First-principles data

SevenNet-l3i5+D3(BJ) (machine-learned potential) gives SnSi2O6 (space group C2) an incompressibility of 36 GPa.
PBEsol predicts that the cadmium telluride CdTe (space group I-4m2) (lattice parameters set to MnTe values) has an incompressibility of 86 GPa. Measurements on unstrained CdTe (cubic ZnS type, F-43m) find a bulk modulus of 42 GPa (mean cation polyhedral modulus, equals crystal's by symmetry).
PET-OMat-S (machine-learned potential) gives the magnesium zirconium vanadium sulfide Mg2ZrVS6 (space group R3) an incompressibility of 71 GPa.
PET-OMat-S (machine-learned potential) predicts that Hf2Zr3Al (space group R32) has an incompressibility of 92 GPa.